Vac_In-mediated Mg_In diffusion in bixbyite indium sesquioxide (path: the lowest for long-range travel, charge -4) was studied in PBEsol (remark: the pair may not be bound; a rival form or path lies close; not checked against measurements), where its activation volume for migration (positive when the barrier increases with pressure) equals 2.6 Å³, its minimum ∂E_m/∂ε_biax over orientations, (001) plane, tensile strain positive equals -99 meV/%, its highest slope of migration energy vs. tensile biaxial strain in the (001) plane among hop orientations equals 111 meV/%, its minimum strain derivative of the migration barrier over orientations, uniaxial stress along [110] (tensile strain positive) equals -81 meV/% and its highest change in migration barrier per unit tensile strain over all orientations, uniaxial stress along [110] equals 74 meV/%.
Interstitial H in HfO2 (space group Pca21) (in the lowest form on its migration path) was studied in DD-r2SCAN (remark: a rival form or path lies close; not checked against measurements), where its minimum principal component of the elastic dipole tensor, charge state +1, Fermi level at the valence band maximum (positive for expansion) equals -2.1 eV, its intermediate principal value of the force dipole tensor (elastic dipole, positive for dilation of the crystal) in the +1 charge state, E_F at the valence band top equals 3.4 eV and its highest principal component of the elastic dipole tensor, P_max (charge state +1, Fermi level at the valence band maximum, positive for expansion of the host) equals 5.3 eV.